Calculated properties

1. HfZrO4 in P21, C on Hf's site, an ordered alloy: r2SCAN with HSE06 band edges (remark: a charge may not be stable) zero-phonon line for hole capture in charge state -3 4.64 eV, relaxation energy for hole capture in charge state -3 1.23 eV, mean energy of the phonons coupled to hole capture by a centre of charge -3 81 meV, classical barrier height Eb for nonradiative h⁺ capture at q = -3 2.37 eV, PL FWHM (300 K, hole capture, initial charge -3) 0.78 eV
2. orthorhombic ZrO2 (zirconium(IV) oxide) in #29, Se atom occupying an O lattice site, substitutional site 4a, first coordination shell 3 × Zr and 1 × O, average site-to-neighbour distance 2.23 Å: r2SCAN with HSE06 band edges ZPL of the conduction-band-to-defect transition (initial charge state +2) 3.32 eV, E_rel (e⁻ capture at q = +2) 2.37 eV, average phonon energy for electron capture in charge state +2 45 meV, Huang–Rhys factor (lower bound) for electron capture in the +2 charge state 53.0, classical nonradiative multiphonon (NMP) barrier for electron capture in charge state +2 0.09 eV, emission linewidth at 300 K for electron capture by the +2 charge state 0.92 eV
3. 3C-carborundum, Ni atom occupying a Si lattice site: DD-RSH-CAM (remark: this method missed its lab check on levels) ZPL of the conduction-band-to-defect transition (initial charge state 0) 1.56 eV, E_rel (e⁻ capture at q = 0) 0.28 eV, average phonon energy for electron capture in charge state 0 75 meV, Huang–Rhys factor (lower bound) for electron capture in the 0 charge state 3.7, classical nonradiative multiphonon (NMP) barrier for electron capture in charge state 0 1.48 eV, luminescence peak if a centre of charge 0 captures an electron radiatively 1.28 eV
4. wurtzite cadmium monosulfide in #186, C atom occupying a Cd lattice site: DD-RSH-CAM ZPL of the conduction-band-to-defect transition (initial charge state +2) 1.43 eV, E_rel (e⁻ capture at q = +2) 0.48 eV, average phonon energy for electron capture in charge state +2 29 meV, Huang–Rhys factor (lower bound) for electron capture in the +2 charge state 16.6, classical nonradiative multiphonon (NMP) barrier for electron capture in charge state +2 0.47 eV, luminescence peak if a centre of charge +2 captures an electron radiatively 0.95 eV
5. beta-trisilicon tetranitride, C atom occupying a Si lattice site: r2SCAN with HSE06 band edges (remark: a charge may not be stable) zero-phonon line for hole capture in charge state -1 4.23 eV, relaxation energy for hole capture in charge state -1 1.43 eV, mean energy of the phonons coupled to hole capture by a centre of charge -1 66 meV, lower limit of the Huang-Rhys parameter for hole capture at q = -1 21.6, classical barrier height Eb for nonradiative h⁺ capture at q = -1 1.37 eV, PL FWHM (300 K, hole capture, initial charge -1) 0.78 eV
6. α-diantimony tritelluride, C atom occupying a Sb lattice site: HSE06 hybrid DFT (remark: an unsure finite-size correction; a charge may not be stable; this method missed its lab check on levels) zero-phonon line for hole capture in charge state -1 0.25 eV, relaxation energy for hole capture in charge state -1 0.09 eV
7. C-type scandium sesquioxide, Li in an interstitial position: DD-RSH-CAM (remark: a lower state may be missing; the carriers may be the host's own; this method missed its lab check on levels) zero-phonon line for hole capture in charge state 0 6.44 eV, relaxation energy for hole capture in charge state 0 1.33 eV, mean energy of the phonons coupled to hole capture by a centre of charge 0 63 meV, lower limit of the Huang-Rhys parameter for hole capture at q = 0 21.2, classical barrier height Eb for nonradiative h⁺ capture at q = 0 4.93 eV, emission peak energy for radiative hole capture in charge state 0 5.12 eV
8. B-ditantalum pentoxide in #15, As atom occupying an O lattice site, 8f Wyckoff site, 2 Ta neighbours, mean distance 1.92 Å: r2SCAN with HSE06 band edges (remark: this method missed its lab check on levels) zero-phonon line for hole capture in charge state -1 3.50 eV, relaxation energy for hole capture in charge state -1 0.77 eV, mean energy of the phonons coupled to hole capture by a centre of charge -1 58 meV, lower limit of the Huang-Rhys parameter for hole capture at q = -1 13.3, classical barrier height Eb for nonradiative h⁺ capture at q = -1 2.42 eV, PL FWHM (300 K, hole capture, initial charge -1) 0.55 eV
9. α-aluminium trifluoride, Ru in an interstitial position: r2SCAN with HSE06 band edges (remark: a lower state may be missing; an unsure finite-size correction; the guest may have taken a host atom's site) ZPL of the conduction-band-to-defect transition (initial charge state +3) 7.04 eV, E_rel (e⁻ capture at q = +3) 1.38 eV, emission linewidth at 300 K for electron capture by the +3 charge state 0.70 eV
10. monoclinic Al3YN4 in #8, Sb atom occupying an Y lattice site, chemically ordered alloy: HSE06 hybrid DFT (remark: a charge may not be stable) zero-phonon line for hole capture in charge state +1 2.63 eV, relaxation energy for hole capture in charge state +1 1.15 eV, mean energy of the phonons coupled to hole capture by a centre of charge +1 61 meV, lower limit of the Huang-Rhys parameter for hole capture at q = +1 19.1, classical barrier height Eb for nonradiative h⁺ capture at q = +1 0.47 eV, emission peak energy for radiative hole capture in charge state +1 1.47 eV
11. hexagonal boron nitride, Co atom occupying a B lattice site: HSE06 hybrid DFT (remark: this method missed its lab check on levels) ZPL of the conduction-band-to-defect transition (initial charge state 0) 2.89 eV, E_rel (e⁻ capture at q = 0) 0.50 eV, average phonon energy for electron capture in charge state 0 132 meV, classical nonradiative multiphonon (NMP) barrier for electron capture in charge state 0 2.89 eV, luminescence peak if a centre of charge 0 captures an electron radiatively 2.40 eV, emission linewidth at 300 K for electron capture by the 0 charge state 0.61 eV
12. cristobalite-like GeSe2 in I-42d, vanadium (V, which isn't a vacancy) on Ge's site: DD-RSH-CAM (remark: this method missed its lab check on levels) ZPL of the conduction-band-to-defect transition (initial charge state 0) 2.25 eV, E_rel (e⁻ capture at q = 0) 0.41 eV, average phonon energy for electron capture in charge state 0 28 meV, Huang–Rhys factor (lower bound) for electron capture in the 0 charge state 14.7, classical nonradiative multiphonon (NMP) barrier for electron capture in charge state 0 2.09 eV, luminescence peak if a centre of charge 0 captures an electron radiatively 1.84 eV